Pr3Au3Sb4 (I-43d, No. 220) was studied in r²SCAN+rVV10, where its Pr 5d orbital occupancy per atom equals 2.2, its band center ε_5d − E_VBM of occupied Pr states equals -2.50 eV, its Au 5d orbital occupancy per atom equals 9.6, its band center ε_5d − E_VBM of occupied Au states equals -5.02 eV, its Sb 5s orbital occupancy per atom equals 1.6 and its band center ε_5s − E_VBM of occupied Sb states equals -9.11 eV.